DFT results

SnSbSe3 in R3m, #160 by r2SCAN+rVV10 -> Drude plasma frequency 3.05 eV, root-mean-square Fermi velocity 4.05 ×10⁵ m/s, resistivity–mean free path product (ρλ) 22.1 ×10⁻¹⁶ Ω m², minimum plasma frequency 2.97 eV, maximum plasma energy ħω_p 3.09 eV, figure of merit ρλ along the optimal transport axis 21.3 ×10⁻¹⁶ Ω m²
Sc2Ni2Bi in P4/mbm, #127 by r²SCAN -> Drude plasma frequency 4.56 eV, root-mean-square Fermi velocity 4.59 ×10⁵ m/s, resistivity–mean free path product (ρλ) 12.1 ×10⁻¹⁶ Ω m², minimum plasma frequency 2.99 eV, maximum plasma energy ħω_p 6.67 eV, figure of merit ρλ along the optimal transport axis 6.18 ×10⁻¹⁶ Ω m²
CeRh2Sn2 in P4/nmm by r²SCAN -> Drude plasma frequency 3.46 eV, root-mean-square Fermi velocity 3.91 ×10⁵ m/s, resistivity–mean free path product (ρλ) 16.9 ×10⁻¹⁶ Ω m², minimum plasma frequency 2.40 eV, maximum plasma energy ħω_p 3.89 eV, figure of merit ρλ along the optimal transport axis 13.6 ×10⁻¹⁶ Ω m²
TaRhSi in P2_1/m, #11 by r²SCAN -> Drude plasma frequency 1.94 eV, root-mean-square Fermi velocity 2.57 ×10⁵ m/s, resistivity–mean free path product (ρλ) 37.2 ×10⁻¹⁶ Ω m², minimum plasma frequency 1.30 eV, maximum plasma energy ħω_p 2.72 eV, figure of merit ρλ along the optimal transport axis 20.9 ×10⁻¹⁶ Ω m²
LaY2ScBi4 in P2/m, #10 by r2SCAN+rVV10 -> Drude plasma frequency 1.80 eV, root-mean-square Fermi velocity 5.66 ×10⁵ m/s, resistivity–mean free path product (ρλ) 89.4 ×10⁻¹⁶ Ω m², minimum plasma frequency 1.71 eV, maximum plasma energy ħω_p 1.95 eV, figure of merit ρλ along the optimal transport axis 77.1 ×10⁻¹⁶ Ω m²
Ti5NbIn6 in Immm by r²SCAN -> Drude plasma frequency 2.62 eV, root-mean-square Fermi velocity 3.13 ×10⁵ m/s, resistivity–mean free path product (ρλ) 24.7 ×10⁻¹⁶ Ω m², minimum plasma frequency 1.61 eV, maximum plasma energy ħω_p 3.32 eV, figure of merit ρλ along the optimal transport axis 15.7 ×10⁻¹⁶ Ω m²
Sr5Si3F in I4/mcm, #140 by r²SCAN -> Drude plasma frequency 1.06 eV, root-mean-square Fermi velocity 1.68 ×10⁵ m/s, resistivity–mean free path product (ρλ) 80.5 ×10⁻¹⁶ Ω m², minimum plasma frequency 0.97 eV, maximum plasma energy ħω_p 1.23 eV, figure of merit ρλ along the optimal transport axis 55.9 ×10⁻¹⁶ Ω m²
Ca3Zn3Al2 in Pnma by r²SCAN -> Drude plasma frequency 2.40 eV, root-mean-square Fermi velocity 2.95 ×10⁵ m/s, resistivity–mean free path product (ρλ) 27.4 ×10⁻¹⁶ Ω m², minimum plasma frequency 2.40 eV, maximum plasma energy ħω_p 2.41 eV, figure of merit ρλ along the optimal transport axis 26.4 ×10⁻¹⁶ Ω m²